DFT results

SrSn3S4 (space group P21); r²SCAN+rVV10; computed band gap 1.14 eV
HF with O=C(O)CC(F)(F)F, 230 °C, 15000 Pa; B3LYP-D3(BJ) (remark: the pressure is the additive's, beside 1,000 Pa of HF); helper's saddle energy on nitride -0.40 eV; helper's saddle energy on oxide 0.20 eV
In2O3: In2O3 with 1 Ga, 1 Sn and 1 H added, and 2 In and 1 O removed, in charge state +2, structure 77e9ba; PBEsol; energy from the start -0.32 eV
Zr2GeSb3 (space group Pmc21); r2SCAN meta-GGA; density 7.55 g/cm³; energy above competing phases -3 meV/atom; cohesive energy 4.46 eV/atom; states at Fermi level 0.27 per eV per atom